DFT results

| Compound | Symmetry | System | Method | Result |
|---|---|---|---|---|
| Mg2Sc6CO | Fm-3m | neutral O-site vacancy, 40 atoms/cell | r²SCAN | average outward displacement of the defect's nearest neighbors 0.048 Å; displacement d_max of the most displaced host atom 0.048 Å |
| IrAl5 | I4/mcm | neutral Ir interstitial, 48-atom cell, Al-rich | r²SCAN | E_form 1.51 eV |